Computed values

compound; symmetry; system; method; remark; result
Janus PtSSe; -; sheet, 1 layer; PBE+D3(BJ); doubtful; CBM depth below vacuum 4.79 eV
Al4 As2 P1 Sb1; Pm; neutral P-on-Sb antisite defect, 32-atom cell; PBEsol; -; "calculated largest gap near EF 0.795 eV; calculated electronic gap between occupied and empty levels 0.795 eV"